Simulation summary

Within DFT (r2SCAN), a neutral Ti-site vacancy in C3Nb3Ta2Ti [R3] (36-atom cell, chemical potentials of the pure elements) is found to have an E_form of 5.39 eV.
Within DFT (r2SCAN), CdMgSSe(010) [Pm] (t_film = 10.4 Å) is found to have an ionization energy of 6.32 eV.
Neutral interstitial O in MoS3SeTi [R3m] (24-atom cell, chemical potentials of the pure elements) was studied in rev-vdW-DF2, where its E_form equals -1.88 eV.
Within hybrid DFT (HSE06), Sn substituting for Ga (next to 4 Sb) in In2Ga2AsSb3 [Amm2] (25% Sn) is found to have a calculated E_LUMO − E_HOMO of 0.000 eV.